Computed values

compound	system	theory	remark	result
α-cristobalite SiO2(101) with 4.9 F per nm²	etch step (*O)3SiF + HF(g) → (*O)2SiF2 + *OH (HF breaking the Si-O back bond), 1.63 nm² cell	r2SCAN+rVV10	-	energy of the highest occupied state of the initial slab, referenced to vacuum -9.39 eV; LUMO level of the slab before the etch step (E_vac = 0) -2.33 eV; dipole change Δμ per cell along the outward surface normal (TS minus starting surface) -0.02 e Å
H-terminated Ge(110) (one H per surface Ge atom)	etch step (*Ge)(*GeH)2GeH + H2O(g) → (*Ge)(*GeH)2Ge(OH) + H2(g) (H2O replacing H), 1.36 nm² cell	r2SCAN+rVV10	its k-points omit Γ, so the gap may be too wide	energy of the highest occupied state of the initial slab, referenced to vacuum -4.97 eV; LUMO level of the slab before the etch step (E_vac = 0) -2.84 eV; E_HOMO of the reacted slab (E_vac = 0, any gas product removed) -5.13 eV
Si(100)-2×1 with the dangling bond of every dimer atom saturated by one Cl	etch step (*Si)2(*SiCl)SiCl + CF2(g) → (*Si)(*SiCl)SiCl-CF2-*Si (CF2 inserting into the Si-Si back bond), 1.18 nm² cell	r2SCAN+rVV10	its k-points omit Γ, so the gap may be too wide	energy of the highest occupied state of the initial slab, referenced to vacuum -6.21 eV; LUMO level of the slab before the etch step (E_vac = 0) -4.71 eV
amorphous Si3N4 with 4.3 NH2 and 4.3 NH per nm²	etch step (*N)3Si(NH2) + HF(g) → (*N)3SiF + NH3(g) (HF replacing NH2, with a neighbouring group of the surface as the proton's relay), at the Si that starts bonded to N at 1.73, N at 1.73, N at 1.79 and N at 1.79 Å, whose 1.73 Å bond breaks, 1.16 nm² cell	r2SCAN+rVV10	its edge-sharing tetrahedra may be unusually reactive; one patch of a glass that a learned potential made; one site of one small amorphous model; the surface is metastable, as it has a lower form	E_HOMO of the reacted slab (E_vac = 0, any gas product removed) -5.06 eV; lowest unoccupied energy level of the slab relative to vacuum after the reaction step and removal of any gaseous product -1.10 eV; change in perpendicular dipole moment per cell from the starting surface to the end of the step (positive towards the vacuum, any evolved gas removed) -0.35 e Å
(OH + H)/Si0.5Ge0.5(100) (one Si–OH and one Ge–H per dimer, alternate sides of the row)	etch step (*Ge)(*GeH)(*Si)Si(OH) + HCl(g) → (*Ge)(*GeH)SiCl(OH) + *SiH (HCl breaking the Si-Si back bond), at the Si that starts bonded to O at 1.66, Si at 2.36, Ge at 2.40 and Ge at 2.47 Å, whose 2.36 Å bond breaks, 1.22 nm² cell	r2SCAN+rVV10	its k-points omit Γ, so the gap may be too wide; one random arrangement of the alloy	energy of the highest occupied state of the initial slab, referenced to vacuum -4.73 eV; LUMO level of the slab before the etch step (E_vac = 0) -3.24 eV
amorphous-phase Al2O3 with a clean, unfunctionalized surface	etch step HCl(g) → Cl (on 1 Al) + H (on 1 O) (HCl splitting its H-Cl bond, starting over Al and O), 1.11 nm² cell	r2SCAN+rVV10	one patch of a glass that a learned potential made	energy of the highest occupied state of the initial slab, referenced to vacuum -7.20 eV; LUMO level of the slab before the etch step (E_vac = 0) -2.90 eV; change Δp in the outward component of the cell's electric dipole moment from the starting surface to the final state with products adsorbed -0.09 e Å
CaF2 (111)	1.52 nm² cell	HSE06-D3(BJ)//r2SCAN+rVV10	-	slab VBM vs. vacuum -9.56 eV; E_CBM − E_vac of the slab -0.93 eV
hydroxylated monoclinic HfO2(001), with 7.6 bridging OH per nm², after replacing 5.7 OH per nm² by Cl	1.05 nm² cell	HSE06//r2SCAN+rVV10	-	slab VBM vs. vacuum -8.41 eV; E_CBM − E_vac of the slab -3.35 eV